Simulation summary

[r²SCAN] NbTiBaKO6 (Pm): largest squared coupling factor of the thickness-shear mode = 88.8 %
[r²SCAN] sodium metaniobate (Pc): largest squared coupling factor of the thickness-shear mode = 73.0 %, largest thin-film transverse piezoelectric coefficient e31,f = 11.99 C/m², maximum energy harvesting figure of merit e31,f²/ε = 82.4 GPa